Calculated properties

crystal, symmetry, case, method, remark, result
Hf2ZrGe2, P4/mbm, (210) surface, r2SCAN, -, surface energy 2.1 J/m2
triclinic Ag₁₈ZnN₆Se₅O₁₈, P1, -, r2SCAN, the magnetic order is undecided, largest atomic moment 0.99 μB; magnetisation 0.00 T; lead of parallel spins over the best other order -1 meV per magnetic atom
Cr2V4O13, P21/c, -, r2SCAN+U, -, net magnetic moment 0.0 μB/atom
Ag2HgSnTe2Se2, C2, -, r2SCAN+rVV10, -, volume 30 Å³/atom